Relaxed structures from a DFT study of RuCp2 adsorbed on hydroxylated α-Al2O3(0001), with 15.3 bridging OH per nm²

They can include metastable forms and reference structures, such as a clean host or a free molecule. Learned potentials proposed many of the starting structures, and made any amorphous part.

A slab (Al49C10H31O84Ru), relaxed in r2SCAN+rVV10 with the first 35 atoms held:
175
Lattice="12.5758 0 0 -6.2879 10.891 0 0 0 28" pbc="T T F"
Al 0.001 0 5
Al 8.085 1.556 5
Al 3.594 3.112 5
Al -0.897 4.668 5
Al 7.187 6.224 5
Al 2.696 7.78 5
Al -1.796 9.335 5
O 11.002 0.59 5.137
O 1.299 1.069 5.137
O 3.871 1.453 5.137
O 6.511 2.146 5.137
O 9.383 2.625 5.137
O -0.621 3.009 5.137
O 2.019 3.702 5.137
O 4.892 4.181 5.137
O 7.464 4.565 5.137
O -2.472 5.258 5.137
O 0.401 5.737 5.137
O 2.972 6.121 5.137
O 5.612 6.814 5.137
O -4.091 7.293 5.137
O -1.519 7.677 5.137
O 1.121 8.369 5.137
O 3.994 8.848 5.137
O 6.565 9.233 5.137
O -3.37 9.925 5.137
O -0.498 10.404 5.137
O 2.074 10.789 5.137
Al 5.391 1.038 6.002
Al 0.899 2.594 6.002
Al 8.984 4.149 6.002
Al 4.492 5.705 6.002
Al 0.001 7.261 6.002
Al -4.49 8.817 6.002
Al 3.594 10.373 6.002
Al 2.696 0.519 6.281
Al 10.78 2.075 6.281
Al 6.289 3.631 6.28
Al 1.797 5.187 6.281
Al -2.694 6.743 6.281
Al 5.39 8.298 6.281
Al 0.899 9.854 6.28
O 4.275 0.066 7.282
O 6.789 0.558 7.277
O 9.598 0.932 7.278
O -0.216 1.621 7.282
O 2.298 2.115 7.278
O 5.106 2.489 7.278
O 7.868 3.177 7.28
O 10.382 3.671 7.278
O 0.615 4.044 7.279
O 3.377 4.733 7.28
O 5.89 5.228 7.277
O 8.7 5.601 7.278
O -1.115 6.289 7.282
O 1.399 6.782 7.278
O 4.208 7.156 7.279
O 6.97 7.845 7.281
O -3.092 8.339 7.279
O -0.284 8.712 7.279
O 2.479 9.4 7.28
O 4.993 9.894 7.279
O -4.775 10.268 7.28
Al 8.086 1.554 8.148
Al 3.595 3.111 8.149
Al 7.188 6.222 8.15
Al -0.897 4.666 8.152
Al 2.696 7.778 8.151
Al -1.796 9.334 8.153
Al -6.286 10.889 8.152
Al 5.386 1.037 8.611
Al 0.895 2.593 8.612
Al 8.981 4.149 8.61
Al 4.49 5.707 8.61
Al -0.003 7.263 8.612
Al -4.493 8.817 8.613
Al 3.592 10.372 8.611
O 8.36 0.12 9.462
O 11.186 0.477 9.469
O 1.113 0.964 9.468
O 3.871 1.677 9.468
O 6.689 2.03 9.468
O 9.201 2.517 9.459
O -0.622 3.233 9.465
O 2.202 3.589 9.467
O 4.705 4.076 9.463
O 7.461 4.79 9.458
O -2.29 5.144 9.472
O 0.213 5.632 9.466
O 2.969 6.344 9.462
O 5.795 6.703 9.469
O 8.3 7.188 9.467
O -1.521 7.901 9.466
O 1.304 8.258 9.467
O 3.807 8.742 9.467
O 6.564 9.455 9.466
O -3.187 9.814 9.471
O -0.684 10.3 9.468
Al 2.696 0.518 10.391
Al 10.781 2.073 10.388
Al 6.288 3.63 10.389
Al 1.795 5.185 10.384
Al -2.692 6.742 10.392
Al 5.39 8.296 10.391
Al 0.899 9.853 10.387
Al 12.554 0.019 10.724
Al 8.066 1.573 10.713
Al 3.573 3.13 10.718
Al -0.92 4.688 10.725
Al 7.167 6.238 10.718
Al 2.671 7.8 10.721
Al -1.818 9.357 10.726
O 6.947 0.446 11.62
O 9.603 1.104 11.571
O -0.421 1.541 11.629
O 2.448 2.003 11.613
O 5.106 2.673 11.596
O 7.672 3.105 11.588
O -2.04 3.554 11.619
H 8.415 3.731 11.599
O 0.623 4.213 11.57
O 3.178 4.663 11.615
O 6.044 5.11 11.604
H 3.924 5.287 11.593
O 8.706 5.767 11.572
O -1.318 6.21 11.63
O 1.546 6.668 11.608
H -0.564 6.824 11.65
O 4.211 7.323 11.571
O 6.769 7.762 11.628
O -2.942 8.223 11.614
H 7.52 8.38 11.648
O -0.276 8.883 11.57
O 2.273 9.322 11.626
O 5.138 9.778 11.607
H 3.028 9.934 11.649
O -4.768 10.435 11.571
O -2.22 10.878 11.632
H 4.82 0.603 11.666
H 0.335 2.153 11.65
H 7.37 0.139 12.426
H 2.852 1.718 12.437
H -1.628 3.252 12.433
H 1.935 6.395 12.443
H -2.545 7.935 12.44
H 9.751 1.371 12.478
H 5.225 3.027 12.481
H 0.783 4.481 12.474
H 6.391 4.844 12.464
H 8.84 6.033 12.482
H 4.353 7.566 12.487
H -0.108 9.142 12.476
H 5.506 9.505 12.45
H -4.604 10.696 12.476
H 6.787 2.163 13.665
H 4.191 5.006 13.688
H 6.237 6.778 13.663
H 8.789 3.929 13.761
C 5.794 6.328 14.543
C 7.176 2.608 14.568
C 8.252 3.55 14.617
C 4.712 5.389 14.554
Ru 6.465 4.467 15.498
C 6.76 2.346 15.909
C 4.415 5.075 15.915
C 6.162 6.587 15.898
C 8.5 3.866 15.987
H 5.97 1.675 16.209
H 6.944 7.255 16.226
H 3.646 4.399 16.257
H 9.254 4.544 16.356
C 5.31 5.816 16.747
C 7.579 3.122 16.787
H 5.338 5.795 17.825
H 7.512 3.143 17.864
